DFT results

Formula & System & Functional & Remark & Defect-induced Si 2p XPS binding energy shift in the initial-state approximation for the one atom of the highest-valued of 3 types located 3.5 Å from the center of the defect [eV] & Defect-induced initial-state Si 2p CLS of a single atom at 3.6 Å from the centre of the defect [eV] & Change in Si 2p binding energy on introducing the defect (initial-state model, single atom, lower in value of 2 kinds of site 3.7 Å from the defect centre) [eV] & Defect-induced Si 2p BE shift without final-state effects (one atom 3.7 Å from the defect center, higher signed value of the 2 site types there) [eV] & Defect-induced initial-state Si 2p binding-energy shift averaged over 2 atoms 3.8 Å from the defect center [eV] & Change in Si 2p binding energy on introducing the defect (initial-state model, single atom, lower in value of 2 kinds of site 3.9 Å from the defect centre) [eV] \\
\hline
SiO₂/strained-Si₀.₇₅Ge₀.₂₅(001) (in-plane lattice constant of Si) & Ge vacancy (charge -2; 7.7 Å into the Si0.75Ge0.25 from the interface; nearest its centre are Si at 1.2 Å, Ge at 2.1 Å and Si at 2.1 Å) in a stack & PBEsol on HSE06 geometries & atoms' shifts narrowly missed their lab check; one small model of the interface; the alloy is an ordered stand-in & -0.46 & -0.34 & -0.41 & -0.25 & -0.63 & -0.69 \\